We ran PBE0-D3(BJ)/SMD//B3LYP-D4 with no outer waters on the aqueous conversion of [Ba(C6H5O7)(H2O)5]⁻ (distorted dodecahedral, singlet, ligand bound by 1 alcohol OH and 2 carboxyl O, protonated at coordinated alcohol O) to [Ba(C6H5O7)(H2O)6]⁻ (capped square antiprismatic, singlet, ligand bound by 1 alcohol OH and 2 carboxyl O, protonated at coordinated alcohol O) (balanced by liquid water; ligand, in any protonation state: citrate) (remark: not checked against measurements) and found that its standard ΔG at 25 °C is 18.4 kJ/mol.
We ran r2SCAN+rVV10//PBE0-D3(BJ) on the gas-phase reaction Si(CH3)3(OC(CH3)(CHC(CH3)(O))) → Si(CH2)(CH3)(OC(CH3)(CHC(CH3)(O))) + CH4 (remark: the same calculation in ωB97M-V missed its lab check on main-group barriers) and found that its ΔH‡(298 K), single step is 282.5 kJ/mol.
We ran LC-ωPBE-D3(BJ)/SMD//B3LYP-D4 on the wet-etch step in which HF in water breaks the Ga-N bond of the GaN cluster model Ga(OH)$_{2}$(H$_{2}$O)-NHGa(OH)$_{2}$(H$_{2}$O) (with 3 extra explicit water molecules and 1 M etchant, route where the new group first attaches to the metal) (remark: this method missed its lab check; the change with temperature is unreliable; the metal has fewer neighbors than in many solids, so may react far more easily than its film; the metal may hold too few waters; ωB97M-V's barriers on metals are below measured ones; forms with a further bridge, which can be much lower, were left out) and found that its base-10 logarithm of the per-bond Eyring rate in s⁻¹ at 80 °C and an etchant concentration of 1 mol L⁻¹ is 5.1.
When the etch step *Hf + *OH + HF(g) → *Hf-F + H2O(g) (HF turning OH into H2O) on hydroxylated monoclinic HfO$_{2}$($\bar{1}$11) bearing 2.3 μ1-OH, 2.3 bridging OH and 2.3 H$_{2}$O per nm² (lateral cell area of 1.31 nm²) is calculated with transition-state theory on ωB97M-V//r2SCAN+rVV10 (remark: not checked against measurements; the products lie above the transition state), the log10 of the first-order rate constant in s⁻¹ for reaction of the adsorbed reactant at 25 °C is 11.0, the log10 of the first-order rate constant in s⁻¹ for reaction of the adsorbed reactant at 250 °C is 11.6 and the log10 of the first-order rate constant in s⁻¹ for reaction of the adsorbed reactant at 600 °C is 11.9.
When the reaction CH3C* → CH3* + C* on Si-terminated NiSi2(111) is calculated with r2SCAN+rVV10//rev-vdW-DF2 (remark: not checked against measurements), the reaction energy at infinite separation of the adsorbed species is 0.47 eV.
We ran transition-state theory on r2SCAN+rVV10 on (benzene)(1,3-cyclohexadiene)ruthenium adsorbed on Cu$_{2}$O(100) with bridging OH at an areal density of 5.6/nm², standing in for copper's native oxide (10 Pa gas pressure, 1.43 nm² cell) (remark: not checked against measurements) and found that its log₁₀ of the equilibrium fractional surface coverage of the undissociated molecule at 250 °C, reactions excluded is -4.8.
We ran r2SCAN meta-GGA on the 11 O atoms (those within 4 Å of the defect) at an O vacancy (charge +2; the missing O was bonded to 1 In, 1 Ga and 1 Zn; nearest metals Zn at 2.4 Å, In at 2.9 Å, Ga at 3.2 Å, Ga at 3.3 Å and Ga at 3.4 Å) in amorphous In-Ga-Zn oxide (In:Ga:Zn = 1:3:2) (remark: not checked against measurements; a learned potential made the glass; without the cell's charged background, about 0.2 eV higher per unit of positive charge) and found that its mean O 1s binding energy shift in the initial-state approximation, relative to the same atoms without the defect is 0.12 eV.
When wz-AlN with Y on 25% of all cation sites, added plane by plane to adjacent (0001) layers (unstrained Al$_{36}$Y$_{12}$N$_{48}$ supercell) is calculated with HSE06 hybrid DFT (remark: the same calculation in r2SCAN+rVV10 missed its lab check; the cell is held, and may deform if free), the high-frequency dielectric constant perpendicular to the c axis is 5.07 and the electronic dielectric constant along [0001] is 4.73.
We ran PBEsol on HSE06 geometries on Au at an interstitial site in diamond cubic elemental silicon (charge 0, spin 1/2, about Td symmetry, nucleus: Si with 4 Si at 2.34 to 2.35 Å, 4.83 Å from the atom with the most spin, mean of 4 alike) (remark: this charge is never the stable one; probably depends on the cell's size; the isotropic part lacks core polarization) and found that its isotropic part of the ²⁹Si hyperfine tensor is -60.5 MHz and its ²⁹Si anisotropic HFCC A$_{aniso}$ (A∥ = A$_{iso}$ + 2A_aniso) is -3.10 MHz.
We ran r2SCAN + Boltzmann transport with a constant relaxation time on Nb5Si3B (P63/mcm) (r2SCAN structure) (remark: this method missed its lab check on Hall coefficients for a constant mean free path; the mean Hall coefficient's sign depends on the scattering that is assumed) and found that its ordinary low-field Hall coefficient R$_{H}$ for B ∥ a at 295 K (negative for electrons) is -5.53 ×10⁻¹⁰ m³/C, its ordinary Hall coefficient R$_{0}$ in the low-field limit (T = 295 K, H ∥ c, negative for electrons) is 1.78 ×10⁻¹⁰ m³/C and its direction-averaged ordinary low-field Hall coefficient R$_{H}$ at 295 K (negative for electrons) is -3.09 ×10⁻¹⁰ m³/C.
When a surface Al atom (bonded to 4 O, and to F of the adsorbate; 2.4 Å below the adsorbate-free surface's top heavy atom) beside intact adsorbed MoF6 on amorphous Al2O3 with 7.2 OH per nm² (coverage 0.90 per nm²) is calculated with r2SCAN ΔSCF on r2SCAN+rVV10 geometries (remark: its lab check passed, but had no case like this; one small patch, and a learned potential made the glass; the surface is metastable, as it has a lower form; includes a rearrangement of the slab; its calibration, in a metal, may not carry over; at best metastable, as a reacted form is lower; a bond of the surface opens), the binding energy E$_{b}$ of the aluminum 2p3/2 level with respect to the vacuum level of the surface without adsorbates (calibrated to one measured line) is 80.20 eV.
We ran rev-vdW-DF2 on the reaction SiH$_{4}$* + Cl* → SiH$_{3}$* + HCl* on Si-terminated Mo$_{3}$Si(110) and found that its d(Si–H) at the transition state for the bond being cleaved is 2.09 Å, its length of the forming H-Cl bond in the transition state is 1.51 Å, its magnitude of the imaginary vibrational wavenumber at the saddle point, slab kept rigid is 501 cm⁻¹, its net atomic Bader charges summed over the adsorbate in the transition state is -0.44 e and its ZPVE correction to the forward barrier height is -0.12 eV.
When an isolated Zn⁰–Cs⁰ atom pair (zero of energy at infinitely separated atoms, lowest electronic state obtained) is calculated with scalar-relativistic MP2 (remark: not checked against measurements), the pair potential V(r) at r = 0.45 Å is 3274.3 eV, the pair potential V(r) at r = 0.5 Å is 2352.6 eV, the pair potential V(r) at r = 0.6 Å is 1312.2 eV, the pair potential V(r) at r = 0.7 Å is 779.9 eV, the pair potential V(r) at r = 0.8 Å is 472.2 eV and the pair potential V(r) at r = 0.9 Å is 287.7 eV.
We ran DFT-LDA on polar orthorhombic (Pca21) HfO2 with Sn on 6.25% of the cation sites ((111) film at 0% biaxial strain, one quasi-random Hf30Sn2O64 cell) (remark: not checked against measurements) and found that its mean static dielectric constant at fixed strain is 20.9, its ε$_{⊥}$ (static, normal to the film plane, fixed strain) is 20.8, its average high-frequency dielectric constant ε$_{∞}$ is 5.16, its κ along the long axis a (static, fixed strain) is 18.7, its static relative permittivity ε$_{r}$ along the b axis at constant strain is 22.9 and its polar-axis (c) static dielectric constant, strain-clamped is 21.1.
We ran r2SCAN+rVV10//rev-vdW-DF2 on the CHCHCHCC* → CHCHCH* + C2* step on the Ni-terminated (100) facet of δ-Ni$_{2}$Si, indexed with b < a < c (remark: not checked against measurements) and found that its reaction energy at infinite separation of the adsorbed species is 0.33 eV.
When interstitial molecular O$_{2}$ in amorphous In-Ga-Zn-O with In:Ga:Zn of 1:1:2 (at the edge of a void, where it stays an S = 1 O$_{2}$ molecule at net charge 0, neither O attached to a metal atom) is calculated with HSE06 hybrid DFT (remark: a learned potential made the glass; not checked against measurements, and a related check on crystals missed; one site in one model), the U_eff is 0.02 eV.
We ran r2SCAN meta-GGA on the Frank partial of interstitial type in GaSb (gallium(III) antimonide) (F$\bar{4}$3m, cubic) (b = 1/3⟨111⟩, ξ = ⟨110⟩, SF plane (111), best core geometry from the search, dipole configuration under periodic boundary conditions, core spacing 22 Å) (remark: the same calculation in HSE06 missed its lab check; the cell has little or no gap, so it may not be converged) and found that its highest occupied level relative to the bulk VBM, over both cores (bulk band gap 0.42 eV) is 0.12 eV and its LUMO energy above the bulk valence-band edge, both cores considered, with a bulk bandgap of 0.42 eV is 0.15 eV.
When the gas-phase abstraction NbBr5 + SiH3 → NbBr4 + SiH3Br is calculated with ωB97X-D3(BJ), the Nb–Br bond distance (reacting bond, first reactant) is 2.45 Å, the Nb–Br Mayer bond order in the first reactant (reacting bond) is 1.16 and the net charge on the Nb atom in reactant 1 by Hirshfeld partitioning is 0.61 e.
We ran LAK on r2SCAN geometries on In-Ga-Zn oxide (amorphous, 4:1:1 metal atomic ratio) (undefected) (remark: such values missed their lab check; a learned potential made the glass) and found that its ¹⁷O C_Q magnitude averaged over sites and over 4 quenched models is 3.01 MHz, its ¹⁷O ⟨abs(C_Q)⟩ (min over 4 quenched cells) is 2.80 MHz, its mean absolute C_Q(¹⁷O), max. of 4 quenched samples is 3.15 MHz, its scatter (1σ) of the mean size of the quadrupole coupling C_Q of ¹⁷O (over 4 quenched samples) is 0.15 MHz, its mean size of the quadrupole coupling C_Q of ⁶⁷Zn (mean over 4 quenched samples) is 24.5 MHz and its mean size of the quadrupole coupling C_Q of ⁶⁷Zn (lowest of 4 quenched samples) is 22.1 MHz.
We ran DFT-LDA on a (001)-oriented SrTiO$_{3}$/BaZrO$_{3}$ perovskite superlattice (1 and 1 cation planes in turn, stress-free, space group Pc, pseudocubic axes a ≤ b) (remark: not checked against measurements; omits the quantum motion that keeps real SrTiO3 non-polar) and found that its site-averaged Ti polar displacement δ$_{a}$ is 0.121 Å, its mean polar displacement Δ_Ti along b is 0.121 Å and its mean polar displacement Δ_Ti along c is 0.061 Å.
We ran ωB97X-D3(BJ) on gaseous CH3CHFCH3 (name: 2-fluoropropane) and found that its bond length between C and H is 1.093 Å, its length of the C-C bond is 1.515 Å and its bond length between C and F is 1.405 Å.
We ran r2SCAN+rVV10 on a 6-atom Ni cluster on TiN(111) terminated by a complete O layer at the positions of the next N layer (lowest-energy flat-lying configuration) (remark: an idealized termination) and found that its min. d(Ni–Ni), intracluster is 2.27 Å, its shortest bond length to surface O is 1.88 Å, its q$_{B}$(cluster) is 2.00 e, its μ$_{spin}$(cluster), Hirshfeld is 7.0 μ_B and its E$_{adh}$ (vs. isolated cluster at its as-adsorbed geometry, positive if bound) is 6.23 eV.
We ran PW6B95-D3(BJ)//ωB97X-D3(BJ) on the product complex of the gas-phase abstraction TiBr4 + SiCl3 → TiBr3 + SiBrCl3 (doublet) (remark: not checked against measurements) and found that its enthalpy at 298 K with respect to the infinitely separated reactants is -112.7 kJ/mol.
We ran r2SCAN-D4//ωB97X-D3(BJ) on the gas-phase ion-pair formation e⁻ + PCl2(NEt2) → PCl2⁻ + NEt2⁺ (rearranged) + e⁻ (remark: not checked against measurements) and found that its reaction threshold energy from thermochemistry at 0 K is 6.60 eV.
When an isolated Ne⁰–Fe⁰ atom pair (zero of energy at infinitely separated atoms, lowest electronic state obtained) is calculated with scalar-relativistic MP2 (remark: not checked against measurements), the pair potential V(r) at r = 0.15 Å is 9015.4 eV, the pair potential V(r) at r = 0.2 Å is 5120.3 eV, the pair potential V(r) at r = 0.25 Å is 3197.3 eV, the pair potential V(r) at r = 0.3 Å is 2152.1 eV, the pair potential V(r) at r = 0.35 Å is 1499.5 eV and the pair potential V(r) at r = 0.4 Å is 1029.7 eV.
We ran RPBE//rev-vdW-DF2 on the elementary step Mo(NH$_{2}$)Cl$_{4}$* → Mo(NH)Cl$_{4}$* + H* on β-Mo$_{2}$N(001) (Mo/N termination) and found that its barrier height from the adsorbed reactant to the transition state is 1.39 eV.
When the splitting of the Ge-Ge bond by aqueous F⁻ in the Ge(OH)$_{3}$-GeH$_{3}$ cluster representing germanium (explicit solvation by 3 further H2O, 1 mol dm⁻³ etchant, by an associative mechanism) is calculated with ωB97M-V/C-PCM//B3LYP-D4 (remark: this method missed its lab check), the ΔG(separated reactants → reactant complex) at 25 °C is 13.8 kJ/mol, the Gibbs free energy at 25 °C of adduct intermediate Int1 referenced to the infinitely separated reactants is 15.6 kJ/mol, the ΔG$_{TS2}$ (Ge-Ge breaking, T = 25 °C, relative to the free reactants) is 102.2 kJ/mol, the Gibbs energy of the 2nd intermediate with respect to the infinitely separated reactants at 25 °C (bond ruptured, new group attached to the centre) is 97.6 kJ/mol, the free energy of the H-transfer transition state TS3 relative to the isolated reactants at 25 °C is 112.5 kJ/mol and the free energy of the product complex with respect to the isolated reactants at 25 °C is -2.8 kJ/mol.
When single Mn atom on freestanding 1H-MoTe$_{2}$ monolayer with an Te divacancy formed by removing the top and bottom Te atoms of one column (as adsorbed, periodic sheet model with 61 atoms) is calculated with HSE06+rVV10 on r2SCAN+rVV10 geometries, the highest occupied level relative to vacuum on the atom side is -4.94 eV and the LUMO energy referenced to vacuum at the atom-bearing face is -4.07 eV.
When thermal ALD of Ru on Ru(0001) from Ru(CH3)Cp(CO)2, then O2, then CH3OH (doses: 10 Pa for 2 s then 100 Pa for 10 s then 100 Pa for 10 s, with 5 s purges) is calculated with a mean-field microkinetic model on r2SCAN+rVV10//rev-vdW-DF2 (worse than guessing on published processes) (remark: this model missed its lab check; the model has no sink for the precursor's carbon, so any that stays limits growth; no growth of Ru, with solid C favoured; that may be false, as this functional puts deposition too far uphill), the net Ru GPC at 100 °C is 0.00 atoms/nm² and the net Ru GPC at 200 °C is 0.00 atoms/nm².
We ran ωB97M-V without VV10//ωB97X-D3(BJ) on gaseous BI2 (name: boron diiodide) and found that its dipole moment is 0.57 D.
When the gas-phase dissociation Al(OAc)3⁺ (rearranged) → Al(OAc)2 + OAc⁺ (rearranged) is calculated with ωB97M-V//ωB97X-D3(BJ) (remark: not checked against measurements), the dissociation energy D_0 is 4.17 eV.
We ran r2SCAN-D4//PBE0-D3(BJ) on the gas-phase reaction NbBr5 + H2O → NbBr4(OH) + HBr (remark: not checked against measurements) and found that its enthalpy of reaction at 298 K is 2.6 kJ/mol.